Simulation summary

ordered Ge<sub>0.4</sub>Si<sub>0.6</sub>O<sub>2</sub> [C2]; GGA-PBE; E<sub>form</sub>: -2.29 eV/atom
MoPF [P-6m2]; DFT-LDA (remark: doubtful: it includes the strain energy of another functional's geometry); E<sub>form</sub>: -0.72 eV/atom
AgNiPI [R3m]; GGA-PBE (remark: doubtful: it includes the strain energy of another functional's geometry); E<sub>form</sub>: 0.11 eV/atom
Al<sub>7</sub>Mg [R-3m]; PET-MAD-S 1.6 (machine-learned potential); E<sub>form</sub>: 0.02 eV/atom
SnSi<sub>6</sub>C<sub>7</sub> [R3m]; GGA-PBEsol; E<sub>form</sub>: -0.04 eV/atom
TaScO<sub>4</sub> [Cmc2<sub>1</sub>]; LAK (remark: doubtful: it includes the strain energy of another functional's geometry); E<sub>form</sub>: -3.43 eV/atom
NbW2GeSi5 [Cm, No. 8]; SCAN (remark: doubtful: it includes the strain energy of another functional's geometry); E<sub>form</sub>: -0.28 eV/atom
Nb<sub>4</sub>TiZrSi<sub>12</sub> [P2]; GGA-PBEsol; E<sub>form</sub>: -0.66 eV/atom
WAs<sub>2</sub> [I4/mmm]; rev-vdW-DF2; E<sub>form</sub>: 0.27 eV/atom
Cu4NBr [P-43m]; GGA-PBEsol; E<sub>form</sub>: 0.38 eV/atom
AgAuSe [P63/mmc]; GGA-PBEsol; E<sub>form</sub>: 0.15 eV/atom
TaN [P63mc]; optB86b-vdW; E<sub>form</sub>: -0.92 eV/atom; vs measured: TaN (hexagonal): formation enthalpy = -251 kJ/mol (298 K)
BiSbTe<sub>3</sub>, nanosheet; PET-OMat-S (machine-learned potential); E<sub>form</sub>: -0.18 eV/atom
LuYLa<sub>2</sub>O<sub>6</sub> [Pm]; DFT-LDA; E<sub>form</sub>: -3.90 eV/atom
Al<sub>3</sub>YB<sub>2</sub>N<sub>6</sub> [Cm]; DFT-LDA (remark: doubtful: it includes the strain energy of another functional's geometry); E<sub>form</sub>: -1.17 eV/atom
CoMnB<sub>2</sub> [Pmn2<sub>1</sub>]; RPBE (remark: doubtful: it includes the strain energy of another functional's geometry); E<sub>form</sub>: -0.35 eV/atom
Ta2NbC3 [I4/mmm]; rSCAN (remark: doubtful: it includes the strain energy of another functional's geometry); E<sub>form</sub>: -0.74 eV/atom
ordered ZrS0.25Se0.25Te1.5 [Pm, monoclinic]; r2SCAN+rVV10 (remark: doubtful: it includes the strain energy of another functional's geometry); E<sub>form</sub>: -1.09 eV/atom
SbGa<sub>2</sub>P<sub>2</sub>As [Imm2]; revPBE; E<sub>form</sub>: -0.04 eV/atom
Sn<sub>2</sub>LaKSe<sub>6</sub> [P4/mmm]; GGA-PBEsol; E<sub>form</sub>: -0.78 eV/atom
PbCu<sub>2</sub>O<sub>2</sub> [C2/c]; GGA-PBEsol; E<sub>form</sub>: -0.70 eV/atom
TlFe<sub>3</sub>Se<sub>3</sub> [P6<sub>3</sub>/m], ferromagnetically ordered; DFT-LDA (remark: doubtful: it includes the strain energy of another functional's geometry); E<sub>form</sub>: -0.24 eV/atom
Ti3Co5 [Im-3m]; PW91 (remark: doubtful: it includes the strain energy of another functional's geometry); E<sub>form</sub>: -0.25 eV/atom
Heusler InAu<sub>2</sub>Y [Fm-3m]; WC (remark: doubtful: it includes the strain energy of another functional's geometry); E<sub>form</sub>: -0.75 eV/atom